defect chalcopyrite cadmium thioaluminate by HSE → formation energy -1.1 eV per atom
suanite (magnesium pyroborate) by PBE0 → formation energy -2.7 eV per atom
ordered K₀.₅Li₀.₅F [#123] by r²SCAN → formation energy -2.9 eV per atom
CoMnF4 [P2/m] by r2SCAN+U → computed band gap 3.2 eV
Cl₄EuPb [#123] by r²SCAN → magnetic moment 1.2 μB per atom
BiCoF6 [P-1] by HSE → volume 17 Å³ per atom
CsMnCl₃ (cesium manganese chloride) [#166] by r2SCAN+U → formation energy -2.0 eV per atom; vs lab value: formation enthalpy -228.8 kcal/mol (CsMnCl3-I, rhombohedral, 298 K, solution calorimetry)
Hg2AsI [Pmma] by PBE+D3 → density 7.54 g/cm³
C₂CaO₆Zn [#155] by HSE → computed band gap 5.9 eV
Cs₂O₁₃Ti₂U₃ [#166] by r2SCAN+U (remark: the magnetic order is undecided) → magnetic moment 0.1 μB per atom
FeO₆SbSr₂ [#12] by r2SCAN+U → largest atomic moment 4.01 μB, magnetisation 0.00 T, lead of parallel spins over the best other order -43 meV per magnetic atom
Hf₂Ir₂Sn [#164] by GGA-PBE → magnetic moment 0.0 μB per atom